{"formula": "gas-phase reaction Ru(C2H5)Cp(CO) + Si(OH)(NH2)3 → RuH(OSi(NH2)3)(C2H5)Cp(CO)", "case": "second reactant: a molecular model of a silanol on nitride; surface modeled: silicon nitride", "xc": "transition-state theory with Eckart tunneling on PW6B95-D3(BJ)//ωB97X-D3(BJ)", "remark": "not checked against measurements", "log10 of the rate constant in cm³ molecule⁻¹ s⁻¹ (100 °C, high-pressure limit)": -28.4, "log10 of the rate constant in cm³ molecule⁻¹ s⁻¹ (200 °C, high-pressure limit)": -25.9, "log10 of the rate constant in cm³ molecule⁻¹ s⁻¹ (300 °C, high-pressure limit)": -24.2, "log10 of the rate constant in cm³ molecule⁻¹ s⁻¹ (400 °C, high-pressure limit)": -23.0}
{"formula": "gas-phase protolysis TiCpCl3 + HCOOH → Ti(HCOO)CpCl2 + HCl", "xc": "transition-state theory with Eckart tunneling on PW6B95-D3(BJ)//ωB97X-D3(BJ)", "remark": "the same calculation in ωB97M-V missed its lab check on rates", "log10 of the rate constant in cm³ molecule⁻¹ s⁻¹ (100 °C, high-pressure limit)": -19.9, "log10 of the rate constant in cm³ molecule⁻¹ s⁻¹ (200 °C, high-pressure limit)": -19.0, "log10 of the rate constant in cm³ molecule⁻¹ s⁻¹ (300 °C, high-pressure limit)": -18.5, "log10 of the rate constant in cm³ molecule⁻¹ s⁻¹ (400 °C, high-pressure limit)": -18.0}
{"formula": "gas-phase reaction HfCp2Cl2 + Si(OH)3(Si(OH)3) → Hf(Si(OH)3)Cp2Cl + SiCl(OH)3", "case": "second reactant: a molecular model of an oxygen vacancy, which is an Si-Si bond; surface modeled: silica", "xc": "transition-state theory with Eckart tunneling on PW6B95-D3(BJ)//ωB97X-D3(BJ)", "remark": "not checked against measurements; another of the model's groups binds in the highest saddle, which may lie too low", "log10 of the rate constant in cm³ molecule⁻¹ s⁻¹ (100 °C, high-pressure limit)": -32.1, "log10 of the rate constant in cm³ molecule⁻¹ s⁻¹ (200 °C, high-pressure limit)": -29.1, "log10 of the rate constant in cm³ molecule⁻¹ s⁻¹ (300 °C, high-pressure limit)": -27.1, "log10 of the rate constant in cm³ molecule⁻¹ s⁻¹ (400 °C, high-pressure limit)": -25.7}
{"formula": "the gas-phase ligand exchange NbCl5 + SiH2Cl2 → NbHCl4 + SiHCl3", "xc": "transition-state theory with Eckart tunneling on r²SCAN-D4//ωB97X-D3(BJ)", "remark": "not checked against measurements", "log10 of the rate constant in cm³ molecule⁻¹ s⁻¹ (100 °C, high-pressure limit)": -24.2, "log10 of the rate constant in cm³ molecule⁻¹ s⁻¹ (200 °C, high-pressure limit)": -22.3, "log10 of the rate constant in cm³ molecule⁻¹ s⁻¹ (300 °C, high-pressure limit)": -21.0, "log10 of the rate constant in cm³ molecule⁻¹ s⁻¹ (400 °C, high-pressure limit)": -20.0}